First-principles data

According to r2SCAN, Cd₂Hg₄S₃Se₃ (No. 8) ((100) plane strained biaxially by -2.4%, remaining dimensions unchanged) has a mean distance to the nearest neighbour of 2.555 Å, a shortest distance from Cd to its first shell of neighbours of 2.514 Å and a longest distance from Cd to its first shell of neighbours of 2.612 Å.
At the r2SCAN+D3(BJ) level, Co2S (Cmcm) (+4.5% shear strain between [001] and [100]) shows a mean distance to the nearest neighbour of 2.148 Å, a shortest distance from S to its first shell of neighbours of 2.141 Å and a longest distance from S to its first shell of neighbours of 2.162 Å.
At the r2SCAN+D3(BJ) level, tetracyanoethylene (C₆N₄) (No. 14) ((010) plane strained biaxially by +1.6%, remaining dimensions unchanged) shows a mean distance to the nearest neighbour of 1.201 Å, a shortest distance from C to its first shell of neighbours of 1.159 Å and a longest distance from C to its first shell of neighbours of 1.418 Å.
At the r2SCAN level, CaNi2GeSi (P4/nmm) (on the lattice of CaPt2GeSi) shows a mean distance to the nearest neighbour of 2.607 Å and a mean distance from the Ni site to its first shell of neighbours of 2.462 Å.
At the r2SCAN level, MoAgCl6 (R-3) (+2% uniaxial strain along [1-100], other dimensions held) shows a mean distance to the nearest neighbour of 2.384 Å, a shortest distance from Cl to its first shell of neighbours of 2.333 Å and a longest distance from Cl to its first shell of neighbours of 2.353 Å.
According to r2SCAN, HfZrS3 (C2/m) (+2.4% uniaxial strain along [100], other dimensions held) has a mean distance to the nearest neighbour of 2.538 Å, a shortest distance from Zr to its first shell of neighbours of 2.570 Å and a longest distance from Zr to its first shell of neighbours of 2.627 Å.
According to HSE06+D3, NaTaI₆ (No. 12) ((010) plane strained biaxially by +2%, remaining dimensions unchanged) has a mean distance to the nearest neighbour of 2.794 Å, a shortest distance from Na to its first shell of neighbours of 3.163 Å and a longest distance from Na to its first shell of neighbours of 3.497 Å.
According to r2SCAN, SnSi₅C₂ (No. 25) (under +3.6% shear between [010] and [100]) has a mean distance to the nearest neighbour of 2.034 Å, a shortest distance from C to its first shell of neighbours of 1.612 Å and a longest distance from C to its first shell of neighbours of 1.612 Å.
At the rev-vdW-DF2 level, BiVSe₄ (No. 12) (in the BiTaSe₄ lattice) shows a mean distance to the nearest neighbour of 2.585 Å and a mean distance from the V site to its 6 nearest neighbours of 2.544 Å.
At the r2SCAN level, Ti₅Cr (No. 65) (under +1.5% shear between [001] and [010]) shows a mean distance to the nearest neighbour of 2.607 Å, a shortest distance from Ti to its first shell of neighbours of 2.434 Å and a longest distance from Ti to its first shell of neighbours of 3.388 Å.
At the HSE06 level, hexagonal InGaO3 (P63/mmc) (+1.5% shear strain between [1-100] and [0001]) shows a mean distance to the nearest neighbour of 1.988 Å, a shortest distance from O to its first shell of neighbours of 1.917 Å and a longest distance from O to its first shell of neighbours of 2.196 Å.
At the r2SCAN+rVV10 level, Al2B2N3As (P3m1) (on the lattice of Ga2B2N3As) shows a mean distance to the nearest neighbour of 1.833 Å and a mean distance from the Al site to its first shell of neighbours of 2.435 Å.